First-principles data

compound, case, method, result
clean TiN(100) surface, "surface Ti atom (bonded to 5 N, and to O of the adsorbate; 0.1 Å below the adsorbate-free surface's top heavy atom) beside intact adsorbed BuOH, surface coverage 0.86 nm⁻²", r2SCAN+rVV10, distance from Ti to its nearest bonded N neighbour 2.06 Å; largest bonded Ti–N distance 2.15 Å; interatomic distance of the Ti-O bond (substrate to adsorbate) 2.28 Å
"Ca and Ti co-doped wurtzite GaN (25% and 25% of cation sites, respectively)", "cell and ions relaxed to zero stress, single Ga24Ca12Ti12N48 SQS cell", r2SCAN+rVV10, mean Bader net atomic charge on gallium 1.63 e; mean Bader net atomic charge on calcium 1.46 e; mean Bader net atomic charge on titanium 2.00 e; mean Bader net atomic charge on nitrogen -1.68 e